DFT results

ZnBe31O32 (No. 42) by r²SCAN => rigidity modulus 133 GPa, Young's modulus (Y) 328 GPa
Nb3SbTe3 (No. 11) by r2SCAN+rVV10 => rigidity modulus 38 GPa, Young's modulus (Y) 96 GPa
Sr2NiScPO3 (P4/nmm) by r²SCAN => rigidity modulus 56 GPa, Young's modulus (Y) 141 GPa
ZrIrGe (No. 62) by r²SCAN => rigidity modulus 98 GPa, Young's modulus (Y) 252 GPa
CdGaSbSe (No. 160) by r2SCAN+rVV10 => rigidity modulus 24 GPa, Young's modulus (Y) 64 GPa
AuSi15C16 (I-43m) by r²SCAN => rigidity modulus 180 GPa, Young's modulus (Y) 424 GPa
CaBN (No. 63) by r²SCAN => rigidity modulus 67 GPa, Young's modulus (Y) 167 GPa
BaIr2Ga2 (Fddd) by r²SCAN => rigidity modulus 35 GPa, Young's modulus (Y) 94 GPa
PdO2 (No. 164) by r²SCAN => rigidity modulus 41 GPa, Young's modulus (Y) 101 GPa
La4CoCu3 (Pm) by r2SCAN+rVV10 => rigidity modulus 12 GPa, Young's modulus (Y) 34 GPa
Ca2GaSi (No. 38) by r²SCAN => rigidity modulus 39 GPa, Young's modulus (Y) 93 GPa
KGe2N3 (No. 36) by r2SCAN+rVV10 => rigidity modulus 88 GPa, Young's modulus (Y) 224 GPa
Ta5NbC4 (C2/m) by r²SCAN => rigidity modulus 151 GPa, Young's modulus (Y) 382 GPa
ScIn3S6 (R3) by r²SCAN => rigidity modulus 30 GPa, Young's modulus (Y) 80 GPa
NiIrSb6 (C2/m) by r2SCAN+rVV10 => rigidity modulus 51 GPa, Young's modulus (Y) 129 GPa
Rb3Ag3Bi2 (No. 166) by r2SCAN+rVV10 => rigidity modulus 10 GPa, Young's modulus (Y) 25 GPa
Y3S4 (No. 176) by r²SCAN => rigidity modulus 25 GPa, Young's modulus (Y) 65 GPa
La4GaI5 (No. 12) by r2SCAN+rVV10 => rigidity modulus 14 GPa, Young's modulus (Y) 34 GPa
HfPd7P2 (No. 139) by r²SCAN => rigidity modulus 60 GPa, Young's modulus (Y) 161 GPa
Hf5Sn2 (No. 12) by r²SCAN => rigidity modulus 62 GPa, Young's modulus (Y) 157 GPa
PtAl16Ti7O40 (No. 42) by r²SCAN => rigidity modulus 101 GPa, Young's modulus (Y) 259 GPa
Pt2BiSb (P-6m2) by r2SCAN+rVV10 => rigidity modulus 32 GPa, Young's modulus (Y) 88 GPa
AgZn2O(BO3) (No. 14) by r2SCAN+rVV10 => rigidity modulus 24 GPa, Young's modulus (Y) 66 GPa
Pu2Cu7 (Cmcm) by r²SCAN => rigidity modulus 37 GPa, Young's modulus (Y) 99 GPa